First-principles data

Calculations on a (100)-oriented MoNi5 surface in #65 (film thickness 5.3 Å) with vdW-DF-C09 (remark: doubtful: it includes the strain energy of another functional's geometry) yield a specific surface energy of 3.32 J m⁻².

Calculations on a (010)-oriented Cu2CdGeSTe3 surface in #8 (film thickness 4.2 Å) with PET-MAD-S 1.6 (machine-learned potential) yield a specific surface energy of 0.39 J m⁻².

Calculations on a (100)-oriented Ta2PtPd4 surface in #12 (film thickness 13.3 Å) with SOGGA (remark: doubtful: it includes the strain energy of another functional's geometry) yield a specific surface energy of 2.52 J m⁻².

Calculations on the (010) surface of Pb2Sn2HgS5 in Cm (6.2 Å film) with r2SCAN+SOC (remark: doubtful: it includes the strain energy of another functional's geometry) yield a specific surface energy of 0.30 J m⁻².